{"compound": "AlN in the flat-layer P6_3/mmc-type hexagonal structure (planarity imposed), with Li on 12.5% and Si on 25% of cation sites", "system": "stress-free, one quasi-random Al30Si12Li6N48 cell", "method": "r2SCAN+rVV10", "mean Al charge state from Bader partitioning, positive for electron loss [e]": 2.53, "mean Li charge state from Bader partitioning, positive for electron loss [e]": 0.87, "mean Si charge state from Bader partitioning, positive for electron loss [e]": 3.16, "mean N charge state from Bader partitioning, positive for electron loss [e]": -2.48}
{"compound": "(110) MgF2 surface", "system": "ligand transfer F* + Sn(acac)2 → acac* + SnF(acac), which hands acac to a top Mg atom (originally bonded to 5 F), 1.58 nm² cell", "method": "r2SCAN+rVV10", "remark": "not checked against measurements", "E_ads before reaction (negative = bound) [eV]": -1.45, "reaction energy from the separated reactants to the separated products [eV]": -0.58, "energy of the adsorbed products relative to the separated reactants, before desorption [eV]": -1.03, "product desorption energy [eV]": 0.45}
{"compound": "clean Y2O3(111) slab with the bixbyite structure", "system": "reaction YCl3(py)2* + 3 H* (on O) → Y vacancy holding 3 H + YCl3(py)2(g) (py = pyridine) at a top Y atom (originally bonded to 5 O), 1.94 nm² cell", "method": "ωB97M-V//r2SCAN+rVV10", "remark": "not checked against measurements; a state may be metastable", "desorption energy (E_des) of the etch product [eV]": 6.43}
{"compound": "NbAl3", "space_group": "I4/mmm", "system": "K dissolved, rich limits set by the pure elements or spontaneous vacancies, ignoring other compounds", "method": "RPBE on r2SCAN geometries", "remark": "the same calculation in r2SCAN missed its lab check; this route is in doubt", "activation energy for Al-vacancy-mediated diffusion at equilibrium under Nb-rich conditions, referenced to the most stable site [eV]": 2.98, "Al-rich equilibrium activation enthalpy of diffusion via V_Al, with its most stable site as the zero of energy [eV]": 5.21}
{"compound": "ferroelectric LiNbO3", "space_group": "R3c", "system": "Pb on Nb's site", "method": "DD-RSH-CAM", "remark": "this charge state isn't settled", "nearest-neighbour Pb–O distance, charge state -3 [Å]": 2.28, "Pb dopant offset from the lattice site at q = -3 [Å]": 0.09}
{"compound": "a-In–Ga–Zn–O with cation ratio In:Ga:Zn = 3:2:1", "system": "Ga atom (bonded to 4 O; to 5 O without the defect; 3.28 Å from the defect) at interstitial H (charge -1; as a hydroxyl; nearest metals Zn at 2.2 Å, Zn at 2.4 Å, Zn at 2.5 Å, In at 3.0 Å and In at 3.1 Å)", "method": "HSE06 on r2SCAN geometries", "remark": "such values missed their lab check; a learned potential made the glass; the structure isn't a minimum in HSE06; it may ionize in a larger cell; metals trap two of the electrons, and in HSE06 such forms are almost never as stable as charge +1", "⁷¹Ga quadrupolar coupling constant C_Q [MHz]": 24.3}
{"compound": "the aqueous cleavage of the Si-Si bond of SiH(SiH3)2-SiH3 (a cluster model of silicon) by F⁻", "system": "no further explicit waters, etchant at 1 mol/L, associative path", "method": "ωB97M-V/SMD//B3LYP-D4", "remark": "this method missed its lab check; the change with temperature is unreliable; rough, as its top isn't a saddle; with so few waters the barrier may be far off", "ΔG‡(80 °C, largest rise from reactants or any earlier minimum) [kJ mol⁻¹]": 62.9, "log10 of the per-bond transition state theory rate in s⁻¹ at 80 °C in 1 M etchant": 3.6}
{"compound": "amorphous indium zinc oxide with an atomic In:Zn ratio of 1:5", "system": "O atom (bonded to 1 In and 3 Zn; 2.99 Å from the defect) at interstitial H (charge +1; as a hydroxyl; nearest metals Zn at 2.3 Å, Zn at 2.3 Å, Zn at 2.6 Å, Zn at 2.6 Å and Zn at 2.7 Å)", "method": "r2SCAN", "remark": "not checked against measurements; a learned potential made the glass; without the cell's charged background, about 0.2 eV higher per unit of positive charge; with the core hole its sign may differ", "initial-state O 1s core-level binding energy shift relative to the O average in the defect-free film [eV]": 0.19, "O 1s BE shift (initial state only, same atom, defective minus pristine) [eV]": -0.06}
{"compound": "OsAl", "space_group": "Pm-3m", "system": "suspended (110)-oriented film, 0.64 nm in thickness,, 3 atomic layers, 300 K, current along [1-10]", "method": "PBEsol + non-self-consistent spin-orbit coupling on rescaled r2SCAN geometries", "remark": "not checked against measurements", "ballistic conductance normalised to width [G₀/nm]": 7.56, "area-normalized ballistic conductance [×10¹⁵ S/m²]": 0.922, "(G_bal/A)/(G_bal/A)_bulk": 0.737, "CRTA conductivity divided by the bulk value at identical τ": 0.520}
{"compound": "monoclinic ZrO2", "space_group": "P21/c", "system": "Nb on Zr's site next to Si on Zr's site, charge 0, spin 1/2, about C1 symmetry, nucleus: Zr with 7 O at 2.03 to 2.31 Å, 3.94 Å from the atom with the most spin", "method": "PBEsol on HSE06 geometries", "Voronoi atomic spin population ρ [electrons]": 0.007}
{"compound": "dissociation step *Al(C2H5)F2 → *AlF2 + *C2H5 on the (110) facet of RuAl terminated by both Al and Ru", "method": "harmonic transition-state theory on RPBE//rev-vdW-DF2", "log10 kf(200 °C) in s⁻¹": 12.9, "log10 kf(300 °C) in s⁻¹": 12.9, "log10 kf(400 °C) in s⁻¹": 12.9, "log10(k_rev/s⁻¹) at 300 °C, per site at unit coverages": 11.1, "log10 of the reactive uptake coefficient per gas-surface collision at T = 300 °C": -0.2}
{"compound": "amorphous indium gallium oxide with an atomic In:Ga ratio of 2:1", "system": "O atom (bonded to 2 In and 1 Ga; 3.21 Å from the defect) at interstitial H (charge -1; as a hydroxyl; nearest metals Ga at 2.3 Å, In at 2.4 Å, In at 2.5 Å, In at 2.7 Å and In at 2.8 Å)", "method": "LAK on r2SCAN geometries", "remark": "such values missed their lab check; a learned potential made the glass; it may ionize in a larger cell; metals trap two of the electrons, and in HSE06 such forms are almost never as stable as charge +1", "electric quadrupole coupling constant C_Q of the O-17 nucleus [MHz]": -3.36}
{"compound": "fcc Rh Σ9 (221)[1-10] symmetrical tilt grain boundary containing Mn", "system": "substituting for Rh, 1.15 solute atoms per nm²", "method": "PBEsol + Landauer transport", "remark": "the same calculation in r2SCAN missed its lab check on pure metals' clean boundaries; what a magnetic solute adds depends strongly on the functional; may not be converged", "spin-up areal resistance [fΩ m²]": 0.835, "spin-down channel area-specific resistance [fΩ m²]": 0.916}
{"compound": "gaseous WCl5(NEt2)", "system": "name: pentachloro(diethylamido)tungsten", "method": "G0W0@ωB97X-D3(BJ)//ωB97X-D3(BJ)", "remark": "not checked against measurements", "vertical ionization energy from occupied level 19 (counted from the HOMO, degenerate levels as one) [eV]": 17.7, "vertical ionization energy from occupied level 20 (counted from the HOMO, degenerate levels as one) [eV]": 19.8, "vertical ionization energy from occupied level 21 (counted from the HOMO, degenerate levels as one) [eV]": 21.8, "vertical ionization energy from occupied level 22 (counted from the HOMO, degenerate levels as one) [eV]": 23.8, "vertical ionization energy from occupied level 23 (counted from the HOMO, degenerate levels as one) [eV]": 24.2, "vertical ionization energy from occupied level 24 (counted from the HOMO, degenerate levels as one) [eV]": 24.7}
{"compound": "NiCl2(10-14) carrying one additional NiCl2 formula unit", "system": "reaction Ni(THF)* + 2 Cl* → NiCl2(THF)(g) at the added Ni atom (originally bonded to 4 Cl), 1.44 nm² cell", "method": "HSE06-D3(BJ)//r2SCAN+rVV10", "remark": "not checked against measurements", "desorption energy (E_des) of the etch product [eV]": 1.76}
{"compound": "GaN", "system": "nearest-neighbor V_N–Be_Ga pair, net spin 0 μB at charge +2 and 1 μB at charge +1", "method": "HSE06 + one-dimensional multiphonon theory", "remark": "one charge is never the lowest (negative U); such values missed their lab check badly, and real capture can be far faster", "direct multiphonon hole capture cross-section at 300 K, charge state +1 [cm²]": 5e-18, "direct multiphonon hole capture cross-section at 150 K, charge state +1 [cm²]": 1e-18, "direct multiphonon hole capture cross-section at 450 K, charge state +1 [cm²]": 9.4e-18, "hole capture coefficient Cp at 300 K by direct multiphonon capture, initial charge state +1 [cm³/s]": 5e-11, "activation energy of the hole capture cross section near 300 K for charge state +1 [eV]": 0.05}
{"compound": "WN", "space_group": "Pm-3m", "system": "vanadium in an interstitial position", "method": "r2SCAN", "Bader charge on V [e]": 1.57, "V magnetic moment [μB]": 1.35, "Ω_rel [Å³]": 6.6, "shortest vanadium-nitrogen distance [Å]": 2.07}
{"compound": "bixbyite In2O3", "space_group": "Ia-3", "system": "Al on In's site next to Mo on In's site, charge +2, spin 1/2, on the In site with 6 O at a mean 2.18 Å and the In site with 6 O at a mean 2.19 Å, about C1 symmetry, nucleus: Al with 5 O at 1.83 to 1.97 Å, part of the defect, 3.53 Å from the atom with the most spin", "method": "PBEsol on HSE06 geometries", "²⁷Al quadrupolar coupling constant [MHz]": 5.71, "Voronoi atomic spin population ρ [electrons]": 0.001}
{"compound": "galena (PbS)", "space_group": "Fm-3m", "system": "Zr on Pb's site", "method": "r2SCAN+rVV10", "Bader charge of the Zr atom in charge state +2 [e]": 2.19}
{"compound": "amorphous In-Ga-Zn oxide (In:Ga:Zn = 5:1:3)", "system": "O atom (bonded to 1 In and 3 Zn; 2.06 Å from the defect) at interstitial H (charge +1; as a hydroxyl; nearest metals Zn at 2.4 Å, Zn at 2.5 Å, Zn at 2.5 Å, In at 2.6 Å and In at 2.7 Å)", "method": "LAK on r2SCAN geometries", "remark": "such values missed their lab check; a learned potential made the glass; the structure isn't a minimum in HSE06; includes a lasting rearrangement of the glass", "electric quadrupole coupling constant C_Q of the O-17 nucleus [MHz]": 2.45}
{"compound": "single Mo atom adsorbed at an A-type, square-microfaceted step of Re(0001)", "method": "transition-state theory on RPBE with r2SCAN+rVV10's prefactor", "remark": "the same calculation in r2SCAN+rVV10 missed its lab check on barriers", "interlayer mass-transport rate per path, hopping mechanism, downward, at 25 °C [s⁻¹]": 5.9e-06, "interlayer mass-transport rate per path, hopping mechanism, downward, at 100 °C [s⁻¹]": 0.022, "interlayer mass-transport rate per path, hopping mechanism, downward, at 250 °C [s⁻¹]": 260, "interlayer mass-transport rate per path, hopping mechanism, downward, at 400 °C [s⁻¹]": 48000}
{"compound": "anatase TiO2", "system": "nearest-neighbor Y_Ti–Al_Ti pair, charge -1, spin 1/2, about Cs symmetry, nucleus: O with 3 Ti at 1.92 to 2.00 Å, 2.69 Å from the atom with the most spin, mean of 2 alike", "method": "HSE06", "remark": "this charge is never the stable one; the sign means little, as η is near 1", "quadrupolar coupling constant χ of oxygen-17 [MHz]": -1.17, "EFG asymmetry parameter η": 0.99}
{"compound": "orthorhombic GeSe", "system": "Pt_Ge", "method": "r2SCAN+rVV10 with HSE06 band edges", "remark": "spin-orbit coupling matters here, and is left out; less sure for a partly filled d or f shell; a charge may not be stable", "trap level Et − Ev (2−/3−) [eV]": 1.28, "trap depth Ec − Et (2−/3−) [eV]": 0.08}
{"compound": "gas-phase dissociative ionization e⁻ + GaMe3(NHMe2) → GaMe2(NHMe2) + CH3⁺ + 2 e⁻", "method": "CCSD(T)//ωB97X-D3(BJ)", "remark": "not checked against measurements", "thermodynamic threshold energy at 0 K [eV]": 13.20}